Crystal, Space group, System, Method, Result
CaBi2O4, C2/m, -, r2SCAN, unit-cell parameter a 11.24 Å; unit-cell parameter b 3.519 Å; cell length c 6.652 Å
HfTiV2Ge2, I4mm, "Ta_{V} defect, 1 out of 10", r2SCAN, unit-cell parameter a 3.668 Å; cell length c 14.21 Å; mean distance between the dopant and its 8 nearest neighbours 2.676 Å; ΔV/V (per-atom volumes) 1.144 %
LaIrCoP2, I-4m2, "As_{P} defect, doped with 10% arsenic", r2SCAN, unit-cell parameter a 3.810 Å; cell length c 11.85 Å; mean distance between the dopant and its 4 nearest neighbours 2.431 Å; ΔV/V (per-atom volumes) 0.838 %
SrPt3Si2, P63/mmc, -, r2SCAN, unit-cell parameter a 4.189 Å; cell length c 14.66 Å; crystallographic density D_x 10.87 g/cm3; average nearest-neighbor distance 2.625 Å; shortest interatomic distance 2.421 Å
MgCd2HgTe4, Amm2, "In substituting for Cd, 1 in 8", r2SCAN, unit-cell parameter a 4.682 Å; unit-cell parameter b 9.225 Å; cell length c 13.09 Å; mean distance between the dopant and its 4 nearest neighbours 2.904 Å; ΔV/V (per-atom volumes) 1.143 %
ZrNiCuSi2, I-4m2, "Nb_{Zr} defect, 1 out of 5", r2SCAN, unit-cell parameter a 3.709 Å; cell length c 9.952 Å; mean distance between the dopant and its 16 nearest neighbours 2.976 Å; ΔV/V (per-atom volumes) -1.248 %
YMoN3, C2/c, -, r2SCAN, unit-cell parameter a 10.93 Å; unit-cell parameter b 9.387 Å; cell length c 6.200 Å; crystallographic density D_x 5.064 g/cm3; average nearest-neighbor distance 1.915 Å; conventional-cell β 110.7 °
GaAl2PSb2, P3m1, -, r2SCAN, unit-cell parameter a 4.190 Å; cell length c 20.59 Å